α-cristobalite SiO2(101) with 4.9 Q³ silanols/nm², surface O atom (bonded to Si, and to Hf of the adsorbate; 0.4 Å below the adsorbate-free surface's top heavy atom) beside the adsorbed product of the step O-HfCl3* + MeNH2 → O-HfCl2(NHMe)* + HCl (earlier: HfCl4 binds at O-H and loses Cl as HCl), adsorbed at a surface density of 0.61 × 10¹⁴ per cm²
functional: HSE06 ΔSCF on r2SCAN+rVV10 geometries
remark: its lab check passed, but had no case like this; the product may have lower forms
O 1s core-electron binding energy (CEBE) from the adsorbate-free substrate's vacuum level on a scale anchored to one measured line: 537.08 eV
XPS chemical shift of O 1s from the substrate component: -0.87 eV